Calculated properties

Compound, Space group, System, Theory, Remark, Result
dissociation of adsorbed N₂H₄ into 2 NH₂* on Rh(111) precovered with 1.9 EtCp nm⁻², -, slab cell with a surface area of 1.57 nm², harmonic transition-state theory on r²SCAN+rVV10//rev-vdW-DF2, the same calculation in rev-vdW-DF2 missed its lab check on clean surfaces' barriers; the slab's lower magnetic state isn't used, "lg(k_fwd/s⁻¹) at 200 °C 8.1; lg(k_fwd/s⁻¹) at 300 °C 8.8; lg(k_fwd/s⁻¹) at 400 °C 9.3; log10 of the reverse rate coefficient in s⁻¹ per surface site at 300 °C, for unit coverages of the reacting species -3.6"
baddeleyite (ZrO₂), -, "substitutional Cl on the O site neighboring substitutional Ge on the Zr site, charge 0, spin 1/2, on the O site with 3 Zr at a mean 2.09 Å, about C1 symmetry, nucleus: O with 3 Zr at 2.11 to 2.19 Å, 2.49 Å from the atom with the most spin", DFT-HSE06, this charge is never the stable one, principal component of A(¹⁷O) with the smallest absolute value -26.3 MHz; ¹⁷O principal hyperfine coupling constant (middle by magnitude) -26.4 MHz; principal component of A(¹⁷O) with the largest absolute value -44.0 MHz; core contribution to the ¹⁷O Fermi contact term 4.24 MHz
a shorted capacitor of tetragonal (P4mm) PbTiO3 (001) between Cr(001) electrodes, -, "16 cation planes thick, ending in TiO2 below and PbO above, bcc Cr strained to fit the film, abrupt single-domain model, polarized toward the top interface", PBEsol on r²SCAN+rVV10 geometries, "the same calculation in HSE06 missed its lab check; carriers spilled into the film in r2SCAN+rVV10, so barriers and fields reflect a pinned band edge, not the interface", electron barrier height for polarization directed away from the interface 0.24 eV; electron barrier height for polarization directed toward the interface -0.13 eV; p-type Schottky barrier with polarisation pointing away from the interface 1.44 eV; depth of the valence-band maximum below the electrode Fermi level (P toward the interface) 1.82 eV
5-fold site on the ScF₃(100) surface, -, "ligand transfer F* + SiBr4 → Br* + SiFBr3, which hands Br to a top Sc atom (originally bonded to 5 F), 1.62 nm² slab cell", transition-state theory on r²SCAN+rVV10, this method missed its lab check on barriers, "log10 of the pseudo-first-order rate constant in s⁻¹ per free site, from the gas at 1 Torr and 250 °C 4.0; log10 of the pseudo-first-order rate constant in s⁻¹ per free site, from the gas at 1 Torr and 350 °C 3.4; log10 of the first-order rate constant in s⁻¹ for reaction of the adsorbed reactant at 150 °C 9.3; log10 of the first-order rate constant in s⁻¹ for reaction of the adsorbed reactant at 250 °C 9.8; log10 of the first-order rate constant in s⁻¹ for reaction of the adsorbed reactant at 350 °C 10.1"
hydroxylated m-HfO₂(1̄11) (2.3 terminal OH and 2.3 μ-OH per nm²), -, "band of the antisymmetric Hf-O stretch of O bonded to three Hf and Mo (mixed with the Hf-O stretch of O bonded to Hf and Mo; Mo-O stretch of O bonded to three Hf and Mo; one mode per cell) at the reacting site after the step O-H* + MoO2Cl2 → O-MoO2Cl* + HCl, 1.3 nm² per periodic cell", DFT-PBEsol, "not checked against measurements; the product may have lower forms; less sure, as it couples to atoms that were held", per-cell infrared absorption intensity for light polarized normal to the surface 1.0 km/mol
gaseous C7F8, -, name: octafluorotoluene, binary-encounter-Bethe (BEB) theory on G0W0 levels//ωB97X-D3(BJ), not checked against measurements, electron-impact total ionization cross section (TICS) at 12 eV 0.281 Å²; electron-impact total ionization cross section (TICS) at 15 eV 0.913 Å²; electron-impact total ionization cross section (TICS) at 20 eV 3.20 Å²; electron-impact total ionization cross section (TICS) at 30 eV 9.10 Å²; electron-impact total ionization cross section (TICS) at 50 eV 15.8 Å²; electron-impact total ionization cross section (TICS) at 70 eV 18.6 Å²
HfN, Fm3̄m, "Bi diffusing by the vacancy mechanism, occupying the Hf lattice site, associated with a missing Hf atom", DFT-r2SCAN, this method missed its lab check, activation energy of diffusion at a fixed vacancy concentration 4.02 eV
isolated Pt adatom at a close-packed step edge of Au(100), -, -, RPBE, "the adatom is metastable, as it's lower once it enters or rearranges the surface", relative energy of the lower-edge step site (terrace = 0) -0.133 eV
bilayer of BiTeCl (Te-Bi-Cl from the bottom) in AbC CbA stacking, -, "stacking written from the bottom layer up, anion sites capitalized", HSE06-D3(BJ) on r²SCAN+rVV10 geometries, not checked against measurements, electrostatic potential of the top vacuum region relative to the bottom one -2123.8 mV
a-InGaZnO₄ surface at a coverage of 6.9 OH/nm², -, "band of the Ga-O stretch of OH bonded to Ga (the higher in wavenumber of 2 such; one mode per cell) at the reacting site before the step O-H* + AlMe3 → O-AlMe2* + CH4, 1.2 nm² per periodic cell", DFT-PBEsol, "not checked against measurements; one small patch, and a learned potential made the glass", per-cell infrared absorption intensity for light polarized normal to the surface 16 km/mol
polar Pca2_1 HfO₂(001) slab between the Nb faces of two NbN(111) electrodes shorted together, -, "single-domain slab with 8 cation planes, rock-salt-structured NbN strained to match it, abrupt contacts, P = 0 for cubic fluorite", PBEsol on r²SCAN+rVV10 geometries, not checked against measurements, out-of-plane electric field in the film (negative when opposite to the polarization) 4.6 MV/cm
amorphous In-Ga oxide (In:Ga = 1:5), -, "Ga atom (neighbours O at 1.89, 1.92, 1.97, 1.99 and 2.25 Å; nearest metal Ga at 2.76 Å; 1.4 Å from the defect) at an O vacancy with one H 3.3 Å away (charge 0; as H on metal; the missing O was bonded to 3 Ga; the metals nearest to the vacant site are Ga at 1.4 Å, Ga at 1.8 Å, Ga at 2.2 Å, Ga at 3.2 Å and Ga at 3.6 Å)", LAK on r²SCAN geometries, a learned potential made the glass; this form is never the stable one in HSE06, spin-up minus spin-down s-electron count in the atomic PAW sphere 0.021 electrons; atomic p spin population (PAW sphere) 0.034 electrons; local d spin magnetization in the PAW sphere 0.017 electrons
"Si0.5Ge0.5(100)-(2×1), with one Cl on each dimer atom", -, "O atom (bonded to 2 Si of the surface; one of 2 alike) of reacted O2 (split into 2 × O (on Si)), coverage 0.82 per nm²", PBEsol ΔSCF on r²SCAN+rVV10 geometries, not checked against measurements; one random arrangement of the alloy; other products may be lower, EB(O 1s) − EB(O 1s of O bonded to 2 H in gas-phase H₂O) -2.78 eV
Ga dangling bond (backed by three N) with added NH2 near the interface of Al2SiO5 on GaN(0001), -, 0.8 Å into the GaN from its (0001) gallium-face interface with Al₂SiO₅ (interface 1), DFT-HSE06, "one site in one model; the site was built around H, so may be tight; a lower structure may be missing; the passivant also bonds to other atoms; its depth differs with its charge; not checked against measurements", "binding energy (positive if bound) relative to a free NH₂ radical, charge 0 before and after 2.74 eV; binding energy of NH₂ relative to the free radical (positive = bound), Fermi energy at the GaN gap centre 1.42 eV; ΔEb (positive if bound) relative to a free NH₂ radical for EF = E_CBM(GaN) 2.74 eV"
Ru(0001) with one hcp-bound O atom per four top-layer Ru atoms (2×2 periodicity), -, "Si atom (in C8H20N2Si; bonded to 2 N, and to O and Ru of the surface) of reacted SiH2(NHtBu)2 (split into C8H20N2Si (on O and Ru) and 2 × H (on Ru)), 0.57 nm⁻² coverage", RPBE ΔSCF on r²SCAN+rVV10 geometries, not checked against measurements; other products may be lower, "core-level Si 2p3/2 binding-energy shift (relative to Si bonded to 2 H and 2 N in gaseous SiH2(NHtBu)2, after adding the adsorbate-free surface's work function) -0.61 eV"
gaseous LaHCl2, -, name: dichlorohydridolanthanum, binary-encounter-Bethe (BEB) theory on G0W0 levels//ωB97X-D3(BJ), not checked against measurements, electron-impact total ionization cross section (TICS) at 70 eV 13.5 Å²; electron-impact total ionization cross section (TICS) at 100 eV 12.7 Å²; electron-impact total ionization cross section (TICS) at 200 eV 9.59 Å²; electron-impact total ionization cross section (TICS) at 500 eV 5.40 Å²; electron-impact total ionization cross section (TICS) at 1000 eV 3.22 Å²
atomic Co adsorbed on Co/Si-terminated CoSi(100) precovered with 15.4 Si per nm², -, slab cell with a surface area of 1.56 nm², RPBE//rev-vdW-DF2, the same calculation in rev-vdW-DF2 missed its lab check on clean surfaces; the surface itself rearranges; the layer is metastable, ΔE_form vs. Co(s) -1.19 eV
single Si vacancy in the near-interface region of HfSiO₄ on (001)-oriented Si, -, "0.4 Å into the Si from interface 1, the upper (001) face of Si against HfSiO4, at a site bonded to 2 O + 2 Si, Fermi level at the VBM of Si, against Si", DFT-r2SCAN, one site in one model; includes a wider rearrangement of the stack; not converged with the cell's size; not checked against measurements, E_f (q = 0) 2.30 eV; E_f (q = -1) 3.45 eV; E_f (q = -2) 4.08 eV
gas-phase SiBr(CH₃)₃···Al(CH₃)₃ adduct formed prior to ligand exchange to Si(CH₃)₄ and Al(CH₃)₂Br, -, S = 0, r²SCAN-D4//ωB97X-D3(BJ), not checked against measurements, enthalpy relative to the separated reactants at 298 K -34.8 kJ/mol
[Mo(H₂O)₆]³⁺ + C₂H₃O₂⁻ ⇌ [Mo(C₂H₃O₂)(H₂O)₅]²⁺ + H₂O in water, -, "ligand, in any protonation state: acetate", PBE0-D3(BJ)/SMD//B3LYP-D4 with no outer waters, the same calculation in ωB97M-V/SMD missed its lab check; the method's mean absolute error on like measurements is 10.0 log units, log10 of the stability constant at 25 °C 14.7
"bare cubic TaN(100), distorted", -, "reaction BH3 → BH2* + H* (dissociative adsorption), in-plane supercell area 1.54 nm²", r²SCAN+rVV10, its electronic state is in doubt; the ideal slab's distortion is peculiar to this cell, "ZPE shift of the forward reaction barrier, from the adsorbed state -0.10 eV; ZPE correction to the apparent activation barrier, measured from the separated reactants 0.06 eV; zero-point vibrational contribution to ΔE_ads in the pre-reaction state 0.17 eV"
Zn₂SnO₄ (P₄₁₂₂) doped with 1.5×10^21 cm^-3 Sb on Zn sites (6.25% substitution), -, "periodic neutral impurity centers of point group 2, first coordination shell of 4 O, pristine r2SCAN lattice vectors, non-SOC calculation", LAK on r²SCAN geometries, not checked against measurements, "Ē(Sb p, CB) − E_VBM 5.03 eV; bottom of the Sb p level in the conduction band (above the valence band edge) 4.55 eV; top of the Sb p level in the conduction band above the valence band edge 5.69 eV; percentage filling of the Sb-p level within the conduction band 0.0 %; share on Sb of the Sb p level in the conduction band 36 %"
gas-phase abstraction MoH2Cp2 + F → MoHCp2 + HF, -, -, transition-state theory with Eckart tunneling on r²SCAN-D4//ωB97X-D3(BJ), "not checked against measurements; in ωB97M-V at 300 °C it's limited by collisions, so only an upper bound; overstated, as the saddle lies below the reactants", log₁₀ of the rate coefficient in cm³ molecule⁻¹ s⁻¹ at 100 °C in the high-pressure limit -9.3; log₁₀ of the rate coefficient in cm³ molecule⁻¹ s⁻¹ at 200 °C in the high-pressure limit -9.2; log₁₀ of the rate coefficient in cm³ molecule⁻¹ s⁻¹ at 300 °C in the high-pressure limit -9.2; log₁₀ of the rate coefficient in cm³ molecule⁻¹ s⁻¹ at 400 °C in the high-pressure limit -9.1
InAlP2 (P-4m2) with Ge on 6.25% of the In sites (6.8×10²⁰ cm⁻³), -, "ordered alloy, periodic array of neutral dopants, at the undoped r2SCAN lattice, no spin-orbit coupling", TASK on r²SCAN geometries, not checked against measurements, "doping-induced valence band edge shift (aligned at the host cores) -0.028 eV; band-unfolding weight of the VBM state 98 %; projection of the VBM state onto Ge 0.4 %; spin splitting at the top of the valence band (E_minority − E_majority) 0.017 eV; shift of the conduction band minimum on doping, referenced to the host atomic cores -0.062 eV; Bloch character retained by the conduction band edge 96 %"
"bare tetragonal SrTiO3(001), SrO-ended", -, "ordered monolayer of the thiol C12H26S (R-SH → RS* + H*, R = dodecyl, H* on a surface anion), 3.3 × 10¹⁴ molecules/cm², 1 per cell", rev-vdW-DF2, -, count of tail torsion angles in the gauche state 0 per cell; mean number of adsorbate–substrate bonds 2 per molecule; average adsorbate–substrate bond length d(S–Sr) 3.00 Å
alpha-As2Te3, C2/m, "Pt on As's site, on the 4i site with 6 Te neighbours at a mean 2.87 Å", r²SCAN+rVV10, -, dNN(Pt–Te) at q = +1 2.66 Å; displacement of Pt from the lattice site in charge state +1 0.13 Å
reaction of TaH₂Cl₃ with H₂ to form TaH₃Cl₂ and HCl in the gas phase, -, -, ωB97X-D3(BJ), -, "Δ‡S at 298 K and 1 bar (singlet PES, referenced to separated reactants) -104.3 J/(mol K); zero-point energy of the singlet transition state relative to the separated reactants 8.1 kJ/mol"
amorphous Ga-Zn oxide (Ga:Zn = 1:2), -, "Zn atom (bonded to 4 O; 2.44 Å from the defect) at interstitial H (charge -1; as a hydroxyl; nearest metals Zn at 2.4 Å, Zn at 2.4 Å, Ga at 2.5 Å, Zn at 2.9 Å and Zn at 3.1 Å)", DFT-r2SCAN, "not checked against measurements; a learned potential made the glass; metals trap two of the electrons, and in HSE06 such forms are almost never as stable as charge +1; includes a lasting rearrangement of the glass; without the cell's charged background, about 0.2 eV higher per unit of positive charge; with the core hole its sign may differ", "ΔEB(Zn 1s, initial state) with respect to the pristine-film Zn average -0.08 eV; Zn 1s BE shift (initial state only, same atom, defective minus pristine) -0.06 eV"
gas-phase protolysis Ti(CH3)2Cp2 + HI → Ti(CH3)2CpI + CpH, -, -, PW6B95-D3(BJ)//ωB97X-D3(BJ), the same calculation in ωB97M-V missed its lab check on transition metals' reaction enthalpies, H(products) − H(reactants) at 298 K -3.1 kJ/mol
Mn at the coincidence interface of Rh(111) with bcc Ta(110), -, "substituting on the most compressed Rh site, one solute atom per 0.75 nm², matched at 6:5 surface cells, rotated by 19.5°, Ta strained by -0.4% and -2.4%", DFT-r2SCAN, "not checked against measurements; an idealized interface, with no sites tried inside the Ta", energy of the segregated solute minus that of the solute on a substitutional site in bulk Rh 0.01 eV
wurtzite Al₀.₈₆B₀.₁₄N(0001) thin-film capacitor with its top and bottom Ir(111) electrodes shorted together, -, "t = 8 cation planes, ordered alloy with the scarcer cation in zigzag chains, fcc Ir with in-plane lattice set to the film's, abrupt interfaces, single ferroelectric domain, interface that P points away from", r²SCAN+rVV10, not checked against measurements, "film–electrode spacing, measured from the outermost cations to the first electrode plane 2.62 Å; buckling of the first electrode layer 0.24 Å; net charge of the nearer electrode half by Bader partitioning, normalised to interface area 1.64 e/nm²; average net charge on the film's outermost nitrogen atoms from Bader analysis -1.98 e; maximum protrusion of film nitrogen beyond the film's outermost cations 0.63 Å"
B1 MgO, -, "substitutional B on the Mg site neighboring substitutional B on the Mg site, charge -1, C2v symmetry, local vibrational mode: the 2nd highest of 5, shared by the defect's B and B", DFT-r2SCAN, "its lab check passed, but had no case like this", vibrational frequency in the harmonic approximation 977 cm⁻¹; harmonic wavenumber ω for the doubly ¹⁰B-substituted defect (¹¹B₂ → ¹⁰B₂) 1009 cm⁻¹